At the optB88-vdW//rev-vdW-DF2 level, adsorbed SiH2Cl on the silicon-terminated (111) surface of CoSi2 already bearing 5.4 SiCl per square nanometer (1.12 nm² surface supercell) (remark: the same calculation in rev-vdW-DF2 missed its lab check on clean surfaces) shows a formation energy referenced to gas-phase SiH4, HCl and H2 of -1.60 eV and a change in adsorption energy relative to the clean surface (positive = weaker binding) of 0.12 eV.

According to HSE06 (relaxed in HSE06), nitrogen incorporated in place of oxygen in an amorphous oxide of In, Ga and Zn in the atomic ratio 1:2:1 (EF at CBM, vs. ½N2 and ½O2, original O-site coordination: 1 Ga (1.86 Å) + 2 In (2.06, 2.16 Å)) (remark: a learned potential made the glass; not checked against measurements, and a related check on crystals missed; one site in one model; may include the glass's own relaxation) has a charged-state formation energy (q = +1) of 5.75 eV, a charged-state formation energy (q = 0) of 4.65 eV and a charged-state formation energy (q = -1) of 3.85 eV.